GGA-PBEsol run on MnFeCoPt (space group I-4m2) (remark: not the ground state) finished: average volume per atom = 11.7 Å³ per atom